Calculated properties

r2SCAN+U predicts that manganite (MnO(OH)) has an E_f of -1.67 eV/atom. As measured, it has a formation enthalpy of -577 kJ/mol (monoclinic, 298 K).

vdW-DF3-opt2 gives Mg5O4F2 [P-3m1] an area-normalized exfoliation energy of 15.6 meV Å⁻².

r2SCAN+D4 predicts that PtIBr [R-3] has a net spin moment of 0.00 μ_B/atom.

DFT-PBE gives Cu5FeS12 [P2/m] (spin polarization neglected) a theoretical density of 4.31 g cm⁻³, an energy of cohesion of 3.44 eV/atom and a DOS at EF of 0.48 per eV per atom.

DFT (r2SCAN) predicts that CdMn7O12 [Im-3] has a theoretical density of 5.75 g cm⁻³, an E_compound − E_competing phases of 22 meV atom⁻¹, an energy of cohesion of 4.87 eV/atom and a DOS at EF of 0.13 per eV per atom.

hybrid DFT (HSE06) predicts that CaPdO3 [R-3] has a theoretical min. direct gap of 3.09 eV.

r2SCAN0 gives tetragonal Ruddlesden-Popper Sr3Hf2O7 a theoretical min. direct gap of 6.65 eV, a theoretical density of 6.97 g cm⁻³ and an E_compound − E_competing phases of 28 meV atom⁻¹.

hybrid DFT (HSE06) gives LuSCl [Pmmn] a theoretical min. direct gap of 3.93 eV.

DFT (r2SCAN) predicts that full-Heusler Ru2TiAl has a net spin moment of 0.00 μ_B/atom.

r2SCAN+rVV10 gives BaAs2P [C2/m] a theoretical density of 4.95 g cm⁻³, an E_compound − E_competing phases of 11 meV atom⁻¹ and an energy of cohesion of 3.78 eV/atom.

DFT (r2SCAN) predicts that Ni2Ag15O3 [P-3m1] has an E_f of -0.26 eV/atom.

DFT (r2SCAN) gives TiTaIr6B [P4/nmm] a rigidity modulus of 155 GPa and a Young's modulus of 400 GPa.

DFT (r2SCAN) gives KCdCrO3 [P3m1] (remark: the magnetic order is undecided) a net spin moment of 0.50 μ_B/atom.

r2SCAN+U gives Na2NiRhO6 [C2/c] a volume per atom of 13.3 Å³ per atom.

DFT (r2SCAN) predicts that MgMnRh2 [P4/mmm] has a theoretical density of 8.34 g cm⁻³, an E_compound − E_competing phases of -9 meV atom⁻¹, an energy of cohesion of 4.42 eV/atom and a DOS at EF of 0.55 per eV per atom.

r2SCAN+rVV10 with independent particles and G0W0's gap, at 589 nm predicts that zincblende MgSe (gap: G0W0, wavelength: 589, thickness: 500) has an index of refraction at λ = 589 nm (if hν is below the direct bandgap) of 2.05 and a refractive-index anisotropy Δn at 589 nm (when below the direct energy gap) of 0.000.

r2SCAN+U gives Mn3O5 [P-1] a theoretical density of 4.91 g cm⁻³, an E_compound − E_competing phases of 38 meV atom⁻¹ and a DOS at EF of 0.24 per eV per atom.

r2SCAN+rVV10 gives RbScTiO4 [P21/m] an E_f of -3.25 eV/atom.

DFT (r2SCAN) predicts that Ba2Cr3CoAs4 [C2/m] has a maximum local magnetic moment of 3.43 Bohr magnetons, a magnetisation μ0M of 0.00 T, a modulus of the electron spin polarization P(EF) of 0.0 % and a FM stabilisation energy against the most favourable competing order of -29 meV per magnetic atom.

DFT-PBE gives Li2SnF6 [Immm] a theoretical density of 2.71 g cm⁻³, an E_compound − E_competing phases of -116 meV atom⁻¹ and an energy of cohesion of 4.22 eV/atom.

DFT-PBE predicts that YMg3NiSi [Cmcm] has a net spin moment of 0.00 μ_B/atom.

r2SCAN+D4 predicts that NbSe2Br2 [C2/m] has a net spin moment of 0.00 μ_B/atom.

DFT (r2SCAN) predicts that K2SnTe5 [I4/mcm] has a net spin moment of 0.00 μ_B/atom.

DFT-PBE gives Cr6IrSi [Pm-3] a rigidity modulus of 144 GPa and a Young's modulus of 365 GPa.